Simulation summary

ordered Mg0.375Cd0.625S0.75Se0.25 (Cm, no. 8), neutral S vacancy (site 3 of 6), 32-atom cell, chemical potentials of the pure elements by PBEsol → formation energy 2.79 eV
Hf4AuZn3 (Pmm2, no. 25), neutral Hf vacancy (next to 4 Au, 6 Hf and 3 Zn), 32-atom cell, chemical potentials of the pure elements by PBEsol → formation energy 2.52 eV